## AgAl (space group Pm), Zn substituting for Ag (site 3 of 4), under +1.5% of biaxial strain in the (001) plane, 12.5% Zn
PBEsol results
remark: doubtful: differences from other cells or methods may come from unequal k-meshes, smearings or other settings
average DOS within approximately ±0.4 eV of the Fermi level: 0.351 states/eV per atom

## Cd2Hg2ZnS5 (space group Imm2), (100) surface, 4.1 Å film
revPBE+D3 results
computed smallest direct gap: 1.918 eV

## monoclinic MoW₂S₃Se₃ (space group Cm), sheet, 2 layers
HSE06@PBE results
remark: doubtful
IP: 5.54 eV

## monoclinic Sb₄As₃Br₃ (space group C2/m)
PBE+D3(BJ) results
average DOS within approximately ±0.2 eV of the Fermi level: 0.147 states/eV per atom

## tetragonal Al₂AsP (space group P4̄m2), neutral oxygen interstitial defect (Oᵢ), 32-atom cell, from the pure elements
MACE-MPA-0 (machine-learned potential) results
remark: doubtful
E_form: -2.19 eV

## zinc-blende aluminum arsenide
PBEsol results
lattice parameter a: 5.679 angstrom
density: 3.695 g/cc
mean NN distance: 2.459 angstrom
average distance from As to its 4 nearest neighbors: 2.459 angstrom
experiment: a = 5.66 Å (cubic, single crystal, 300 K), density 3.7 g/cm³ (zincblende, 298 K)

## tetragonal calcium selenate (CaSeO₄) (space group I4₁/a), (001) facet, 5.8 Å film
HSE06@PBE results
E_vac − E_CBM: 3.26 eV

## tetragonal Pb₂TeS (space group P4/mmm)
rev-vdW-DF2 results
remark: doubtful: the gap is so narrow that the bands may be crossed or inverted
computed band-gap energy: 0.04 eV

## tetragonal zirconium dioxide (ZrO₂) (space group P4₂/nmc), (100) facet, 5.4 Å film
PBE0@PBE results
computed band-gap energy: 5.12 eV
experiment: bulk ZrO2 (tetragonal, P42/nmc): band gap 5.8 eV

## D019 Ti3In (space group P63/mmc), (0001) surface, 7.1 Å film
PBE results
vacuum work function: 4.17 eV

## cubic Zn₂NaKF₆ (space group Fm3̄m)
SCAN results
V/N: 12.9 Å³ per atom

## Cu (space group Fm-3m), (110) surface, 6.3 Å film
r²SCAN+rVV10 results
remark: doubtful
average DOS within approximately ±0.2 eV of the Fermi level: 0.266 states/eV per atom